wurtzite lithium bromide by r2SCAN => least principal strain coefficient in a field along the polar axis -8.0 pC/N, largest coupling of a shear thickness vibration 8.9 %, largest transverse coefficient e31,f of a clamped film 0.27 C/m², largest harvesting figure e31,f²/ε 1.6 GPa